Computed values

## (La, Li) co-doped SrZrO3 perovskite (1 La and 1 Li on Sr sites per 8 f.u.), unstressed, most stable arrangement identified, Pm space group, pseudo-cubic notation with a ≤ b ≤ c
DFT (LDA) results
remark: the same calculation in r2SCAN+rVV10 missed its lab check; the cell is polar, so this may be a frozen ferroelectric's response
soft-mode frequency (E ∥ a): 92 cm^-1
b-axis soft-mode frequency: 221 cm^-1
ω_soft (E ∥ c): 212 cm^-1
soft-mode fraction of the ionic dielectric constant along a: 0.25
ratio of the soft-mode dielectric strength to the ionic permittivity along b: 0.14
ratio of the soft-mode dielectric strength to the ionic permittivity along c: 0.24

## a-InGaZnO4 at a low density of 4.75 g/cm³, In atom (bonded to 5 O; 2.74 Å from the defect) at an O vacancy (charge 0; the missing O was bonded to 2 In and 1 Ga; nearest metals In at 1.5 Å, Ga at 1.7 Å, Zn at 2.5 Å, In at 2.7 Å and Ga at 3.0 Å)
DFT (r2SCAN) results
remark: not checked against measurements; a learned potential made the glass; includes a lasting rearrangement of the glass; with the core hole its sign may differ
In 1s XPS binding energy shift (initial-state approximation) referenced to the mean of all In sites in the defect-free film: 0.01 eV
initial-state In 1s core-level binding energy shift relative to the same atom in the defect-free structure: 0.21 eV